Within GGA-PBEsol, a Se atom occupying a Sb lattice site (site 2 of 8) in indium gallium aluminum antimonide (InGa$_{4}$Al$_{3}$Sb$_{8}$) (Cm, #8) (1 in 24) (remark: doubtful) is found to have a ΔE$_{sub}$ of -0.56 eV.
In substituting for Al in chalcopyrite CuAlSe2 (I-42d) (1 in 8) was studied in GGA-PBEsol, where its ΔE$_{sub}$ equals 0.88 eV.
A Nb atom occupying a Ti lattice site in Ti$_{2}$WAl intermetallic (Fm$\bar{3}$m, #225) (1 in 16) was studied in SevenNet-0 (machine-learned potential), where its ΔE$_{sub}$ equals 0.20 eV.
Within HSE, a Zr atom occupying a Sc lattice site (site 1 of 2) in yttrium scandium antimonide (YSc$_{3}$Sb$_{4}$) (Cmmm, #65) (1 in 12) is found to have a ΔE$_{sub}$ of 0.68 eV.
Within HSE, a Re atom occupying a Ge lattice site in scheelite ZrGeO$_{4}$ (1 in 8) (remark: doubtful: it includes the strain energy of another functional's geometry) is found to have a ΔE$_{sub}$ of 3.03 eV.
A Lu atom occupying a Ru lattice site in CsCl-type RuAl (1 in 16) was studied in DFT-LDA (remark: doubtful: it includes the strain energy of another functional's geometry), where its ΔE$_{sub}$ equals 0.95 eV.
A Tl atom occupying an Al lattice site in Y$_{4}$RhAl intermetallic (F$\bar{4}$3m, #216) (1 in 4) was studied in optB88-vdW (remark: doubtful: it includes the strain energy of another functional's geometry), where its ΔE$_{sub}$ equals 0.18 eV.
A B atom occupying a Cu lattice site in barium copper oxide (BaCu$_{2}$O$_{2}$) (I4$_{1}$/amd, #141) (1 in 12) was studied in r²SCAN+rVV10, where its ΔE$_{sub}$ equals -0.66 eV.
Within r²SCAN, a Bi atom occupying a S lattice site (site 3 of 3) in hexagonal Ga$_{2}$S$_{3}$ (1 in 18) is found to have a ΔE$_{sub}$ of 2.33 eV.
A Mg atom occupying a Zn lattice site (10-fold site) in ZrCu$_{2}$Zn$_{10}$ intermetallic (P$\bar{1}$, #2) (1 in 20) was studied in SOGGA (remark: doubtful: it includes the strain energy of another functional's geometry), where its ΔE$_{sub}$ equals 0.62 eV.
Within HSE, Zn substituting for Ga (4-fold site) in Sr2Pt4Ga3Bi (C222) (1 in 9) is found to have a ΔE$_{sub}$ of 0.14 eV.
Within HSE, an Au atom occupying a Ga lattice site in rock salt GaTe (Fm$\bar{3}$m, #225) (1 in 16) (remark: doubtful) is found to have a ΔE$_{sub}$ of 0.26 eV.
Within r²SCAN+rVV10, a S atom occupying an O lattice site (site 1 of 2) in CaZn$_{2}$TeO$_{6}$ (R3, #146) (1 in 24) (remark: doubtful: it includes the strain energy of another functional's geometry) is found to have a ΔE$_{sub}$ of 2.81 eV.
An As atom occupying a P lattice site (site 4 of 4) in RuSi$_{4}$P$_{4}$ (P1, #1) (1 in 24) was studied in HSE (remark: doubtful: it includes the strain energy of another functional's geometry), where its ΔE$_{sub}$ equals 0.51 eV.
A Ge atom occupying a Si lattice site in ytterbium osmium silicide (YbOs$_{2}$Si$_{2}$) (I4/mmm, #139) (1 in 10) was studied in r²SCAN, where its ΔE$_{sub}$ equals 0.68 eV.
Within r²SCAN, Co substituting for Mg (site 1 of 2) in Mg3V2O8 (Cmce) (1 in 6) is found to have a ΔE$_{sub}$ of 3.79 eV.
A Si atom occupying an As lattice site (next to 6 Nb) in TaNbCAs (P$\bar{6}$m2, #187) (1 in 8) was studied in AM05 (remark: doubtful: it includes the strain energy of another functional's geometry), where its ΔE$_{sub}$ equals 0.30 eV.
Te substituting for P in Y2Rh5P2 (P4/mmm) (1 in 8) was studied in MACE-MPA-0 (machine-learned potential), where its ΔE$_{sub}$ equals 2.00 eV.
Within optB88-vdW, a W atom occupying a Ti lattice site in titanium sulfide (TiS) (P$\bar{6}$m2, #187) (1 in 18) (remark: doubtful: it includes the strain energy of another functional's geometry) is found to have a ΔE$_{sub}$ of 2.89 eV.
Within r²SCAN, an In atom occupying a Tl lattice site in thallium palladium fluoride (TlPdF$_{3}$) (Pm$\bar{3}$m, #221) (1 in 8) is found to have a ΔE$_{sub}$ of 0.58 eV.
A Zn atom occupying an Ag lattice site (site 2 of 2) in Mg$_{4}$Ag$_{3}$Ga intermetallic (P4/mmm, #123) (1 in 12) was studied in HSE (remark: doubtful), where its ΔE$_{sub}$ equals 0.52 eV.
Within GGA-PBEsol, an Ag atom occupying a Mg lattice site in BaSrMgIn intermetallic (F$\bar{4}$3m, #216) (1 in 8) (remark: doubtful) is found to have a ΔE$_{sub}$ of -0.13 eV.
Within PET-OMat-S (machine-learned potential), a Mo atom occupying a Nb lattice site (next to 2 As and 4 P) in TaNb$_{3}$As$_{2}$P$_{2}$ (P1, #1) (1 in 9) is found to have a ΔE$_{sub}$ of 0.95 eV.
Sb substituting for Te in TaPt2Se5Te (Cm) (1 in 6) was studied in MACE-MPA-0 (machine-learned potential) (remark: doubtful: it includes the strain energy of another functional's geometry), where its ΔE$_{sub}$ equals 1.00 eV.
A Sc atom occupying a Zn lattice site (site 2 of 2) in zinc tantalum oxide (Zn$_{3}$Ta$_{2}$O$_{8}$) (C2/c, #15) (1 in 6) was studied in HSE, where its ΔE$_{sub}$ equals -2.72 eV.
Within PET-MAD-S 1.6+D3(BJ) (machine-learned potential), a Br atom occupying an I lattice site (2-fold site) in PoI$_{4}$ (P$\bar{1}$, #2) (1 in 24) is found to have a ΔE$_{sub}$ of -0.21 eV.
Within N12, a Bi atom occupying a Cd lattice site in cadmium mercury oxide (Cd$_{2}$HgO$_{3}$) (R$\bar{3}$m, #166) (1 in 8) is found to have a ΔE$_{sub}$ of -0.07 eV.
A Sb atom occupying a Sn lattice site in SrMg$_{6}$Sn$_{2}$ intermetallic (P4/mmm, #123) (1 in 8) was studied in r²SCAN, where its ΔE$_{sub}$ equals -0.42 eV.
A Pd atom occupying a Cu lattice site in IrCu$_{2}$ intermetallic (P$\bar{3}$m1, #164) (1 in 18) was studied in r²SCAN, where its ΔE$_{sub}$ equals -0.08 eV.
A B atom occupying a C lattice site in Na$_{2}$MgC$_{2}$O$_{6}$ (R$\bar{3}$, #148) (1 in 8) was studied in r²SCAN, where its ΔE$_{sub}$ equals -0.77 eV.
Within GAM, antimony at the tin position in stannite-type Cu₂HgSnTe₄ (1 in 4) is found to have a ΔE$_{sub}$ of 0.67 eV.
A K atom occupying a Sr lattice site in Sr$_{3}$Pt intermetallic (P312, #149) (1 in 18) was studied in r²SCAN+SOC (remark: doubtful: it includes the strain energy of another functional's geometry), where its ΔE$_{sub}$ equals 0.97 eV.